Computed values

When Re<sub>4</sub>S<sub>5</sub>SeTe<sub>2</sub> (P3m1, #156) (at 2 GPa) is calculated with LDA, the density of states within about 0.4 eV of the Fermi level is 0.665 states/eV per atom.
We ran r2SCAN on K3NaCuCl6 (R-3m) and found that its density of states within about 0.4 eV of the Fermi level is 0.237 states/eV per atom and its largest spin moment on one atom is 0.551 μB.
When NbW<sub>3</sub>Te<sub>8</sub> (Pmm2, #25) is calculated with optB88-vdW, the density of states within about 0.4 eV of the Fermi level is 0.377 states/eV per atom.
We ran LAK on Ag<sub>5</sub>InPO<sub>6</sub> (P312, #149) and found that its density of states within about 0.4 eV of the Fermi level is 0.151 states/eV per atom.